Computed values

PET-MAD-S 1.6 (machine-learned potential) predicts that monoclinic MgGeO3 [C2/m] (+1.5% axial strain in the [100] direction) has an energy relative to the unstrained cell of 1.035 meV/atom and a uniaxial stress, positive in tension of 1.918 GPa.

DFT-PBE gives orthorhombic ScPb2TaO6 [Pmm2] (-1% axial strain in the [001] direction) an energy relative to the unstrained cell of 0.335 meV/atom and a uniaxial stress, positive in tension of -0.584 GPa.

DFT-PBE gives orthorhombic SnPb3Se4 [Cmmm] ((001) biaxial strain, ε = +0.75%) an energy relative to the unstrained cell of 0.683 meV/atom and a mean in-plane stress, positive in tension of 0.589 GPa.

MACE-MPA-0 (machine-learned potential) predicts that tetragonal Mg2CdZnO4 [P4/mmm] ((100) biaxial strain, ε = -1%) has an energy relative to the unstrained cell of 1.580 meV/atom and a mean in-plane stress, positive in tension of -2.351 GPa.

rigid-ion Morse (force field) predicts that CaGe2O5 [P-1] (+3% uniaxial strain along [010]) (remark: doubtful) has an energy relative to the unstrained cell of 3.841 meV/atom and a uniaxial stress, positive in tension of 3.608 GPa.

DFT-PBEsol gives Cd4ZnO5 [R-3m] (+1.6% biaxial strain in the (0001) plane, other dimensions held) an energy relative to the unstrained cell of 5.935 meV/atom and a mean in-plane stress, positive in tension of 4.947 GPa.

MACE-MPA-0+D3(BJ) (machine-learned potential) predicts that trigonal In2Ga2SSe3 [P3m1] ((0001) biaxial strain, ε = -1%) has an energy relative to the unstrained cell of 1.746 meV/atom and a mean in-plane stress, positive in tension of -1.043 GPa.

MACE-MPA-0 (machine-learned potential) gives a sheet of VHfS2Se2 (+1% uniaxial strain along a shortest lattice vector) an energy relative to the unstrained cell of 0.680 meV/atom and a uniaxial stress, positive in tension of 0.600 N/m.